Simulation summary

* indium gallium oxide (amorphous, 1 In per 1 Ga), In atom (neighbours O at 2.08, 2.10, 2.13 and 2.23 Å; H at 1.89 Å; nearest metal In at 3.15 Å; 1.89 Å from the defect) at an O vacancy holding one H (charge 0; as H on metal; the missing O was bonded to 2 In and 1 Ga; nearest metals Ga at 2.0 Å, In at 2.0 Å, In at 2.1 Å, In at 3.7 Å and Ga at 3.7 Å): HSE06 on r2SCAN geometries (remark: not checked against measurements; a learned potential made the glass; it may ionize in a larger cell; this method's Ga and In couplings were 30 to 70% too small in two measured radicals; the isotropic part lacks core polarization; this form is never the stable one in HSE06) isotropic hyperfine interaction with the indium-115 nucleus -85.0 MHz, smallest-magnitude eigenvalue of the In-115 hyperfine matrix -53.0 MHz, second-strongest principal hyperfine coupling to the indium-115 nucleus -99.0 MHz, principal ¹¹⁵In hyperfine coupling constant of greatest magnitude -103 MHz
* aluminum-doped InSb (F-43m) with a dopant concentration of 4.5×10²⁰ atoms/cm³ (3.12% of the indium replaced), non-SOC calculation, ordered array of charge-neutral dopants, undoped r2SCAN+rVV10 cell parameters: LAK on r2SCAN geometries (remark: the same calculation in HSE06 missed its lab check) theoretical ΔE<sub>g</sub> on doping (host-like band edges) 0.020 eV
* wolfram (space group Im-3m), randomly distributed substitutional Ag on W sites, defect-to-lattice-site ratio 3.0:100: PBEsol shortest Ag–Ag distance 2.69 Å, d<sub>min</sub>(Ag–W) 2.73 Å, shortest W–W distance 2.64 Å
* fluorinated (-111) facet of m-ZrO<sub>2</sub> carrying 18.0 F per square nanometre, reaction Zr(N2H4)* + N2H4(g) → Zr(N2H4)2* at a top Zr atom (originally bonded to 6 F; already out on the surface, 6.4 Å from its lattice site), for a reconstructed variant of the surface, lateral cell area 1.33 nm²: rev-vdW-DF2//r2SCAN+rVV10 (remark: not checked against measurements; a state may be metastable; includes a rearrangement of the surface; the surface has many rebuilt forms, and lower ones may exist; the surface is metastable, as it has a lower form) ΔE of ligand uptake -1.83 eV